DFT results

* Sc2WO6 (P321): DFT-r2SCAN formation energy -3.21 eV per atom
* cubic F10RbY3 (#225): DFT-r2SCAN formation energy -4.30 eV per atom